Simulation summary

formula; space group; case; theory; remark; result; expt.
Pb2CdSnS4; R-3m; -; DFT (LDA); doubtful: the gap is so narrow that the bands may be crossed or inverted; calculated smallest direct gap 0.136 eV; -
CdGaSSb; R3m, rhombohedral; +3% biaxial strain in the (11-20) plane, other dimensions held; hybrid DFT (HSE06); -; calculated smallest direct gap 0.495 eV; -
IO₆SrTl; P312, trigonal; -1% uniaxial strain along [1-100]; DD-r2SCANH; -; calculated smallest direct gap 4.635 eV; -
InGaAlSb3; Cm; +3% uniaxial strain along [001]; hybrid DFT (HSE06); -; "calculated smallest direct gap 0.868 eV; strain-induced change in total energy 4.972 meV per atom; uniaxial tensile stress (negative in compression) 1.761 GPa"; -
chlorine (Cl); C2/m, monoclinic; -; DD-RSH-CAM; -; calculated smallest direct gap 5.101 eV; -
La6AsP4Bi; C2/m; -; MGGAC; doubtful: the gap is so narrow that the bands may be crossed or inverted; calculated smallest direct gap 0.483 eV; -
AlCuMg₂Se₄; I-4, tetragonal; at 6 GPa; hybrid DFT (HSE06); -; "calculated smallest direct gap 3.138 eV; mh* (harmonic average over directions) 0.604 m_0"; -
AlAsCsH; P3m1, trigonal; +2.4% biaxial strain in the (0001) plane; hybrid DFT (HSE06); -; "calculated smallest direct gap 2.361 eV; mh* (harmonic average over directions) 1.160 m_0; strain-induced change in total energy 7.802 meV per atom; mean in-plane stress σ∥ (positive = tensile) 2.035 GPa"; -
CoP₄Rh₃S₄; R3, rhombohedral; -; LC-ωPBE; -; calculated smallest direct gap 6.889 eV; -
Ta2NbSbO10; Pm; +1.5% biaxial strain in the (010) plane; PBE0@PBE; -; calculated smallest direct gap 4.580 eV; -
C₉H₅N; P-1, triclinic; at 2 GPa; rVV10; -; calculated smallest direct gap 2.761 eV; -
Cd₂HgSSe₂; Cmc2₁, orthorhombic; -; hybrid DFT (HSE06); -; "calculated smallest direct gap 1.171 eV; mh* (harmonic average over directions) 0.295 m_0"; -
K3TeO3F3; R3; +3% biaxial strain in the (0001) plane; SOGGA11-X; -; calculated smallest direct gap 6.691 eV; -
Nb₂O₈Sr₃; R-3m, rhombohedral; -; DFT (r2SCAN); -; calculated smallest direct gap 4.993 eV; -
C₁₆H₁₁ClO; P1, triclinic; +0.75% uniaxial strain along [010]; r2SCAN+D3(BJ); -; calculated smallest direct gap 2.391 eV; -
BaMg₂O₇Si₂; C2/c, monoclinic; +1.5% biaxial strain in the (001) plane; WC; -; calculated smallest direct gap 4.610 eV; -
Br₄CuIn; C2/m, monoclinic; +1.2% biaxial strain in the (100) plane; hybrid DFT (HSE06); doubtful: the differences between the cells may be largely numerical noise or rounding; calculated smallest direct gap 1.023 eV; -
MgO₆Zn₅; C222, orthorhombic; +1.6% biaxial strain in the (010) plane; HSE06+D3(BJ); -; calculated smallest direct gap 2.720 eV; -
C28H14O6; P21/c; -; DFT (LDA); -; calculated smallest direct gap 0.372 eV; -
BaSrAl4S8; C222; -2% biaxial strain in the (100) plane; hybrid DFT (HSE06); -; "calculated smallest direct gap 4.851 eV; strain-induced change in total energy 4.719 meV per atom; mean in-plane stress σ∥ (positive = tensile) -1.534 GPa"; -
N-niobium pentoxide; C2/m, monoclinic; +1% biaxial strain in the (001) plane; EV93; -; calculated smallest direct gap 2.426 eV; unstrained Nb2O5 (orthorhombic, Pbam): band gap 3.5 eV
Cu₄STe₅Zr₂; Cm, monoclinic; -; hybrid DFT (HSE06); -; calculated smallest direct gap 0.922 eV; -
LaAuSe2; Pc; on the lattice of LaAuS2; hybrid DFT (HSE06); doubtful: a control may not isolate what it is meant to, or may not be quite as described; calculated smallest direct gap 2.356 eV; -
AlHfMgO₆Sc; R3, rhombohedral; on the lattice of MgAlGaHfO6; hybrid DFT (HSE06); -; calculated smallest direct gap 6.567 eV; -
AuO₆ScSr₂; Fm-3m, cubic; -; DFT (LDA); -; calculated smallest direct gap 1.514 eV; -
As₄GeS₈; F-43m, cubic; at 4.5 GPa; LAK; -; calculated smallest direct gap 1.811 eV; -
C₂H₈FN₄O₄P; Cc, monoclinic; -; PBEsol+D3(BJ); -; calculated smallest direct gap 5.038 eV; -
α-Zn3P2; P42/nmc; -3% biaxial strain in the (001) plane, other dimensions held; hybrid DFT (HSE06); -; "calculated smallest direct gap 1.091 eV; strain-induced change in total energy 19.90 meV per atom; mean in-plane stress σ∥ (positive = tensile) -5.683 GPa"; unstrained Zn3P2 (P42/nmc): band gap 1.5 eV
potassium lanthanum sulfide (KLaS₂); R-3m, rhombohedral; -; hybrid DFT (HSE06); -; "calculated smallest direct gap 3.825 eV; mh* (harmonic average over directions) 0.749 m_0"; -
Cs₃F₆Y; Fm-3m, cubic; -; HSE06+SOC; -; calculated smallest direct gap 7.766 eV; -
zirconium silicate (ZrSiO₄); I4₁/amd, tetragonal; +2% biaxial strain in the (110) plane, other dimensions held; HSEsol; -; calculated smallest direct gap 6.470 eV; -
Ba3Mg2Cu2As4; P-3m1; +1% uniaxial strain along [11-20]; B1WC; -; calculated smallest direct gap 1.290 eV; -